AuAl3As2Se2 (P-4m2) by PBEsol+U => volume per atom 23.4 Å³ per atom